transition-state theory on HSE06-D3(BJ)//r2SCAN+rVV10 with a ωB97M-V cluster correction run on β-Si3N4(0001) surface with 6.0 NH2/nm² and 6.0 NH/nm², reaction Ga-N-H* + BCl3 → Ga-N-BCl2* + HCl (next cycle's ligand exchange; following N-H* + GaMe3 → N-GaMe2* + CH4 and then N-GaMe2* + NH3 → N-GaMe(NH2)* + CH4 and then N-GaMe(NH2)* + NH3 → N-Ga(NH2)2* + CH4; the grafted Ga is bonded to one N and one NH2 of the surface), cell area 1.50 nm² (remark: r2SCAN+rVV10 missed its lab check on barriers; the products lie above the transition state) finished: lg(k/s⁻¹) for passage over the barrier from the adsorbed state at 100 °C = 0.9, lg(k/s⁻¹) for passage over the barrier from the adsorbed state at 200 °C = 3.5, lg(k/s⁻¹) for passage over the barrier from the adsorbed state at 300 °C = 5.2, lg(k/s⁻¹) for passage over the barrier from the adsorbed state at 400 °C = 6.4
DFT-HSE06 run on α-aluminum(III) oxide, pair made of a C-on-O substitution and a C-on-O substitution, charge -1, spin 1/2, about C1 symmetry, nucleus: Al with 5 O at 1.85 to 2.05 Å and 1 C at 1.94 Å, 1.94 Å from the atom with the most spin finished: e²qQ/h of ²⁷Al = -14.1 MHz, asymmetry parameter of the electric-field-gradient (EFG) tensor = 0.38, Voronoi atomic spin population ρ = 0.007 electrons, site-projected net spin of s character (PAW sphere) = -0.002 electrons, integrated d spin density inside the atomic PAW sphere = 0.003 electrons
DFT-HSE06 run on wurtzite aluminium nitride (space group P6_3mc), pair made of a Ca-on-Al substitution and a Ti-on-Al substitution, charge-state-specific ground-state geometry (remark: its two charges lie on unlike sites or axes; not checked against measurements) finished: ε(0/-1) − E_VBM at ΔV/V = -1.5% (hydrostatic) = 4.254 eV, ε(0/-1) − E_VBM at ΔV/V = +1.5% (hydrostatic) = 4.144 eV, Fermi level above EV at which the stable charge state changes between 0 and -1, with -2% biaxial strain in the (001) plane = 4.503 eV, Fermi level above EV at which the stable charge state changes between 0 and -1, with +2% biaxial strain in the (001) plane = 3.862 eV, thermodynamic transition level (0/-1) relative to the valence band maximum, uniaxial stress along [100] giving -1% strain, energetically preferred orientation = 4.264 eV, thermodynamic transition level (0/-1) relative to the valence band maximum, uniaxial stress along [100] giving +1% strain, energetically preferred orientation = 4.138 eV
DFT-r2SCAN run on amorphous gallium-zinc oxide (2:1 Ga:Zn), Ga atom (bonded to 4 O; 3.49 Å from the defect) at an O vacancy holding one H (charge -1; as H on metal; the missing O was bonded to 2 Ga and 2 Zn; nearest metals Ga at 1.8 Å, Zn at 2.1 Å, Zn at 2.1 Å, Ga at 2.4 Å and Ga at 3.3 Å) (remark: such values missed their lab check; a learned potential made the glass; metals trap two of the electrons; includes a lasting rearrangement of the glass) finished: ⁷¹Ga NMR quadrupolar coupling parameter C_Q = -18.3 MHz, EFG tensor asymmetry = 0.50